* α-cristobalite SiO2(101) with 4.9 single Si-OH groups per nm², etch step (*O)3SiF + HF(g) + H2O(g) → (*O)2SiF2 + *OH + H2O(g) (HF breaking the Si-O back bond, with H2O as the proton's relay), in-plane supercell area: 1.63 nm2: r²SCAN+rVV10 equilibrium length of the newly formed Si-F bond in the optimized product structure 1.57 Å, equilibrium length of the newly formed O-H bond in the optimized product structure 0.96 Å